DFT results

SiH2(NHtBu)2 adsorbed on bare GaAs(110), intact molecule, surface coverage 0.55 nm^-2 by r2SCAN+rVV10 -> closest bonding distance of adsorbate N to surface Ga 2.20 angstrom, maximum adsorption-induced Si–N bond length change 0.100 angstrom, maximum adsorption-induced C–N bond length change 0.069 angstrom, maximum adsorption-induced N–H bond length change 0.016 angstrom